DFT results

distorted bare cubic TaN(100) surface, HfCl4 adsorbed on a full inhibitor layer of pyridine (bound by pyridine → C5H4N* + ½ H2; 5.2 per nm²), 1.54 nm² supercell, gas pressure 10 Pa / transition-state theory on r2SCAN+rVV10 (remark: not checked against measurements; its electronic state is in doubt; the ideal slab's distortion is peculiar to this cell; the reference layer relaxed to a lower form; with estimated vibrations) / log10 of the equilibrium site occupancy (fraction of sites) by the intact molecule at 250 °C, neglecting reactions -9.9
Ru(0001), with a quarter layer of O in hcp hollows (2×2), reaction Hf(MeCp)2Me(OMe) → Hf(MeCp)2(OMe)* + Me* (Hf(MeCp)2Me(OMe) = methoxo(methyl)bis(methylcyclopentadienyl)hafnium), 1.01 nm² cell, gas at 10 Pa / transition-state theory on r2SCAN+rVV10 (remark: this method missed its lab check on sticking probabilities; a lower path may exist; crowded by its periodic images) / Arrhenius activation energy for reaction from the adsorbed state (250 °C) 0.18 eV / log10 of the attempt frequency for reaction from the adsorbed state in s⁻¹ at 250 °C 13.4 / log10(k/s⁻¹) from the adsorbed state at 250 °C 11.7 / log10(k_−1/s⁻¹) for the reverse step at 250 °C 1.3 / log10 of the gross forward rate per site in s⁻¹ at 250 °C, not corrected for the reverse reaction 4.1
bare (110) face of tungsten, reaction WOCl4 → WOCl3* + Cl* at a full inhibitor layer of butanethiol (bound by BuSH → C4H9S* + ½ H2; 6.1 per nm²), less one molecule per cell,, lateral cell area: 1.48 nm² / r2SCAN+rVV10 (remark: not checked against measurements; the inhibitors move aside, over an unknown barrier; the reference layer relaxed to a lower form) / ΔE_rxn (separated reactants → adsorbed products) -2.48 eV
bare β-Mo2N(001), reaction MoO2Cl2 → MoO2Cl* + Cl*, 1.44 nm² cell, gas at 10 Pa / transition-state theory on rev-vdW-DF2//r2SCAN+rVV10 (remark: this method missed its lab check on sticking probabilities; its electronic state is in doubt; r2SCAN+rVV10's magnetism here may be an artefact; the product can fall back, so it assumes a further step that takes 1 s; the slab has a lower form) / log₁₀ of the net reaction rate per surface site (s⁻¹) at 150 °C, side reactions ignored -3.4 / log₁₀ of the net reaction rate per surface site (s⁻¹) at 250 °C, side reactions ignored -2.6 / log₁₀ of the net reaction rate per surface site (s⁻¹) at 350 °C, side reactions ignored -2.1 / log₁₀ of the net reaction rate per surface site (s⁻¹) at 450 °C, side reactions ignored -1.7
bare (110) face of molybdenum, reaction Mo(PhEt)2 → Mo(PhEt)* + PhEt* (Mo(PhEt)2 = bis(ethylbenzene)molybdenum) at a full inhibitor layer of acetylacetone (enol) (bound by Hacac → C5H7O2* + ½ H2; 3.3 per nm²), less one molecule per cell,, 1.54 nm² supercell, gas pressure 10 Pa / transition-state theory on optB88-vdW//r2SCAN+rVV10 (remark: not checked against measurements; from a constrained structure, not a true saddle; the top may be a constrained point on the way into the layer; with estimated vibrations) / log10(k/s⁻¹) from the adsorbed state at 250 °C -14.8
methylated amorphous SiO2 (a model of SiOCH), with 2.8 Si-CH3 and 1.4 OH per nm², carrying the product of Mo(CO)6 → Mo(CO)5* + CO, reaction Mo(CO)5* + H2 → Mo(CO)5(H2) (which leaves the surface), 1.45 nm² cell, gas at 10 Pa / transition-state theory on HSE06-D3(BJ)//r2SCAN+rVV10 (remark: not checked against measurements; one patch of a glass that a learned potential made; the slab may have a lower form) / Arrhenius activation energy for reaction from the adsorbed state (250 °C) 0.48 eV / log10(k/s⁻¹) from the adsorbed state at 250 °C 7.1 / log10(k_−1/s⁻¹) for the reverse step at 250 °C 9.5 / 250 °C desorption rate constant of the gaseous product, as log10(k/s⁻¹) 12.7 / log10 of the probability of reaction per gas-surface collision at 250 °C -5.1
Si₀.₅Ge₀.₅(100) surface in which each Si–Ge dimer has OH on Si and H on Ge, with the OH alternating between the two sides of the row, reaction Ru(EtCp)2 → Ru(EtCp)* + EtCp* (with further changes of bonds, opening one of the surface's Si-Ge bonds; Ru(EtCp)2 = bis(ethylcyclopentadienyl)ruthenium), 1.22 nm² supercell, gas pressure 10 Pa / transition-state theory on optB88-vdW//r2SCAN+rVV10 (remark: r2SCAN+rVV10 missed its lab check on sticking probabilities; a higher saddle may lie on the way; one random arrangement of the alloy; with estimated vibrations) / log10(k/s⁻¹) from the adsorbed state at 250 °C -17.7
bare (111) face of copper, reaction [C2H3O2]* + Ru(PhEt)(Et-chd) → [C2H3O2]Ru(PhEt)* + Et-chd (Ru(PhEt)(Et-chd) = (1-ethyl-1,4-cyclohexadiene)(ethylbenzene)ruthenium) at a full inhibitor layer of acetic acid (bound by AcOH → C2H3O2* + ½ H2; 6.7 per nm²), 1.48 nm² supercell, gas pressure 10 Pa / transition-state theory on rev-vdW-DF2//r2SCAN+rVV10 (remark: not checked against measurements; from a constrained structure, not a true saddle; the true top may be higher; with estimated vibrations) / log₁₀ of the net reaction rate per surface site (s⁻¹) at 150 °C, side reactions ignored -19.0 / log₁₀ of the net reaction rate per surface site (s⁻¹) at 250 °C, side reactions ignored -15.2 / log₁₀ of the net reaction rate per surface site (s⁻¹) at 350 °C, side reactions ignored -12.7
hydrogen-terminated silicon (110) surface with one H atom on each topmost Si, reaction Si-H* + Hf(NEtMe)4 → Si-Hf(NEtMe)3* + HNEtMe (Hf(NEtMe)4 = tetrakis(ethylmethylamido)hafnium), 1.25 nm² supercell, gas pressure 10 Pa / transition-state theory on ωB97M-V//r2SCAN+rVV10 (remark: r2SCAN+rVV10 missed its lab check on sticking probabilities; a higher saddle may lie on the way) / log10 of the probability of reaction per gas-surface collision at 250 °C -8.4
bare TiN(100), reaction C8H11O2Si* + H2 → C8H12O2Si + H* at a full inhibitor layer of trimethoxy(phenyl)silane (bound by SiPh(OMe)3 → SiC8H11O2* + CH3O*; 1.1 per nm²), 1.78 nm² cell, gas at 10 Pa / transition-state theory on optB88-vdW//r2SCAN+rVV10 (remark: r2SCAN+rVV10 missed its lab check on layers' densities and losses; its electronic state is in doubt; other bonds change too) / Arrhenius activation energy for reaction from the adsorbed state (250 °C) 2.21 eV / log10(k/s⁻¹) from the adsorbed state at 250 °C -10.2 / log10(k_−1/s⁻¹) for the reverse step at 250 °C 6.0 / E_a for desorption of the gaseous product (Arrhenius, 250 °C) 0.96 eV / 250 °C desorption rate constant of the gaseous product, as log10(k/s⁻¹) 11.4 / log10 of the probability of reaction per gas-surface collision at 250 °C -24.3
bare amorphous HfO2, MoO2Cl2 adsorbed on a full inhibitor layer of aniline (bound by aniline → C6H6N* + H*; 1.7 per nm²), 1.19 nm² cell / r2SCAN+rVV10 (remark: one patch of a glass that a learned potential made) / d_min(O_molecule–H_inhibitor) 2.20 Å / nearest-neighbour distance from the molecule's Cl to surface Hf 2.67 Å / nearest-neighbour distance from the molecule's Mo to surface O 1.98 Å / Mo height of the precursor above the pristine layer's top heavy atom -1.0 Å / net Bader charge of the adsorbed molecule -0.21 e
amorphous RuO₂ film on Ru(0001) bearing 3.8 OH/nm² (model of the native oxide on Ru), reaction O-H* + Hf(NEtMe)4 → O-Hf(NEtMe)3* + HNEtMe (Hf(NEtMe)4 = tetrakis(ethylmethylamido)hafnium), lateral cell area: 1.57 nm² / optB88-vdW//r2SCAN+rVV10 (remark: not checked against measurements; its electronic state is in doubt; one patch of a glass that a learned potential made) / ΔE_rxn (separated reactants → adsorbed products) -3.20 eV / ΔE_rxn (separated reactants → separated products) -1.71 eV / ΔE_r for non-interacting reactants going to non-interacting products, with the surface annealed -2.09 eV / desorption energy E_des of the gas-phase product 1.49 eV